DFT results

compound, space group, system, functional, remark, principal component of A(¹⁷O) with the smallest absolute value [MHz], ¹⁷O A-tensor eigenvalue of intermediate magnitude [MHz], largest-magnitude principal value of the ¹⁷O hyperfine tensor [MHz], core-polarization contribution to the ¹⁷O isotropic hyperfine coupling constant [MHz]
zircon-type ZrSiO4, -, "oxygen divacancy (V_O–V_O), charge -1, spin 1/2, about C2 symmetry, nucleus: O with 1 Si at 1.68 Å and 2 Zr at 2.16 to 2.21 Å, 4.41 Å from the atom with the most spin, mean of 2 alike", hybrid DFT (HSE06), this charge is never the stable one, 2.03, 2.56, 3.43, -0.18
α-Al2O3, R-3c, "zinc incorporated on the aluminum sublattice paired with zirconium incorporated on the aluminum sublattice (Zn_Al–Zr_Al), charge +1, spin 1/2, about C1 symmetry, nucleus: O with 3 Al at 1.86 to 1.94 Å and 1 Zn at 2.20 Å, 2.7 Å from the atom with the most spin", hybrid DFT (HSE06), -, 0.30, 0.49, -13.6, 3.63
rutile GeO2, P42/mnm, "arsenic incorporated on the germanium sublattice paired with nitrogen incorporated on the oxygen sublattice (As_Ge–N_O), charge +1, spin 1/2, about Cs symmetry, nucleus: O with 3 Ge at 1.87 to 1.92 Å, 2.68 Å from the atom with the most spin, mean of 2 alike", hybrid DFT (HSE06), -, 0.76, 1.10, -6.60, 1.63
orthorhombic HfO2, Pca21, "aluminum incorporated on the hafnium sublattice paired with nitrogen incorporated on the oxygen sublattice (Al_Hf–N_O), charge -1, spin 1/2, on the O site with 3 Hf at a mean 2.10 Å, about C1 symmetry, nucleus: O with 1 Al at 1.99 Å and 2 Hf at 2.01 to 2.12 Å, 2.63 Å from the atom with the most spin", hybrid DFT (HSE06), the electron may be partly the host's own, -3.04, -3.19, -15.1, 2.96
monoclinic ZrO2, P21/c, "F on O's site next to interstitial F, charge -1, spin 1/2, on the O site with 3 Zr at a mean 2.09 Å, about C1 symmetry, nucleus: O with 4 Zr at 2.17 to 2.30 Å, 2.19 Å from the atom with the most spin", hybrid DFT (HSE06), -, 5.59, -5.86, 7.06, 1.66
cubic MgO, Fm-3m, "boron incorporated on the magnesium sublattice paired with fluorine incorporated on the oxygen sublattice (B_Mg–F_O), charge -1, spin 1/2, about Cs symmetry, nucleus: O with 6 Mg at 2.09 to 2.13 Å, 3.02 Å from the atom with the most spin, mean of 2 alike", hybrid DFT (HSE06), -, -14.0, -14.0, -19.0, 0.94
ordered Hf0.5Zr0.5O2, Pc, "scandium incorporated on the hafnium sublattice paired with scandium incorporated on the hafnium sublattice (Sc_Hf–Sc_Hf), polar orthorhombic phase, Hf and Zr in alternate (001) planes, charge -1, spin 1/2, about C1 symmetry, nucleus: O with 1 Sc at 2.06 Å, 1 Zr at 2.11 Å and 1 Hf at 2.16 Å, 2.63 Å from the atom with the most spin", hybrid DFT (HSE06), this charge is never the stable one, -1.69, -1.93, -37.4, 9.98
cubic Y2O3, -, "scandium incorporated on the yttrium sublattice (Sc_Y), charge +1, spin 1/2, on the Y site with 6 O at a mean 2.28 Å, about C1 symmetry, nucleus: O with 1 Sc at 2.29 Å and 3 Y at 2.34 to 2.64 Å, with the most spin", hybrid DFT (HSE06), -, 75.5, 76.9, -270, 98.5
rutile TiO2, P42/mnm, "magnesium incorporated on the titanium sublattice paired with magnesium incorporated on the titanium sublattice (Mg_Ti–Mg_Ti), charge -1, spin 1/2, about C1 symmetry, nucleus: O with 1 O at 1.32 Å, 2 Mg at 2.03 to 2.25 Å and 1 Ti at 2.56 Å, 1.32 Å from the atom with the most spin", hybrid DFT (HSE06), this charge is never the stable one, 38.9, 41.7, -199, 64.9
alpha-quartz SiO2, -, "carbon incorporated on the silicon sublattice paired with hafnium incorporated on the silicon sublattice (C_Si–Hf_Si), charge +1, spin 1/2, about C1 symmetry, nucleus: O with 1 C at 1.30 Å and 1 Si at 1.69 Å, 2.74 Å from the atom with the most spin", hybrid DFT (HSE06), -, -6.91, -7.08, -13.7, 1.38
β-Ga2O3, C2/m, "iron incorporated on the gallium sublattice paired with magnesium incorporated on the gallium sublattice (Fe_Ga–Mg_Ga), charge +1, spin 3/2, on the Ga site with 6 O at a mean 2.00 Å and the Ga site with 6 O at a mean 2.00 Å, about C1 symmetry, nucleus: O with 1 Fe at 1.86 Å and 2 Ga at 1.89 to 1.91 Å, 1.86 Å from the atom with the most spin", hybrid DFT (HSE06), the ground state is unsure, 2.18, -5.89, -16.1, 1.68
rutile SnO2, P42/mnm, "Cr on Sn's site, charge +1, spin 1/2, about D2h symmetry, nucleus: O with 1 Cr at 1.90 Å and 2 Sn at 2.12 to 2.14 Å, 1.9 Å from the atom with the most spin, mean of 4 alike", hybrid DFT (HSE06), the ground state is unsure, 3.76, -7.54, 26.2, -9.34
monoclinic InGaZnO4, P2/m, "gallium-on-zinc antisite paired with lithium incorporated on the zinc sublattice (Ga_Zn–Li_Zn), Ga and Zn ordered in rows, charge +1, spin 1/2, about C1 symmetry, nucleus: O with 1 Ga at 1.92 Å, 1 Li at 2.01 Å and 1 Zn at 2.04 Å, with the most spin", hybrid DFT (HSE06), -, 76.0, 77.6, -304, 108
tetragonal HfSiO4, I41/amd, "boron incorporated on the silicon sublattice paired with a silicon-on-hafnium antisite (B_Si–Si_Hf), charge 0, spin 1/2, about C1 symmetry, nucleus: O with 1 Si at 1.59 Å and 1 Hf at 2.00 Å, 2.12 Å from the atom with the most spin", hybrid DFT (HSE06), "a lower, rearranged state exists", -38.8, -39.8, -163, 34.0
A-La2O3, -, "hafnium incorporated on the lanthanum sublattice paired with zirconium incorporated on the lanthanum sublattice (Hf_La–Zr_La), charge +1, spin 1/2, about Cs symmetry, nucleus: O with 1 Zr at 2.05 Å and 3 La at 2.44 to 2.80 Å, part of the defect, 2.05 Å from the atom with the most spin", hybrid DFT (HSE06), this charge is never the stable one, -9.32, -9.34, -13.6, 0.67